EtI adsorbed on hydroxylated monoclinic ZrO2(-111), with 4.5 bridging OH per nm², molecular adsorbate, areal density 0.75 nm⁻² by r2SCAN+rVV10 -> net charge of the adsorbed species by Bader partitioning 0.05 e, E_vac(after adsorption) − E_vac(before adsorption) -0.33 eV
amorphous InGaZnO4, O atom (bonded to 1 In, 1 Ga and 2 Zn; 2.78 Å from the defect) at an O vacancy holding one H (charge -1; as H on metal; the missing O was bonded to 2 In and 2 Zn; nearest metals Zn at 1.6 Å, Zn at 2.2 Å, In at 2.3 Å, In at 2.6 Å and Zn at 3.1 Å) by HSE06 on r2SCAN geometries (remark: such values missed their lab check; a learned potential made the glass; it may ionize in a larger cell; metals trap two of the electrons, and in HSE06 such forms are almost never as stable as charge +1; includes a lasting rearrangement of the glass; the sign means little, as η is near 1) -> ¹⁷O quadrupolar coupling constant C_Q -3.04 MHz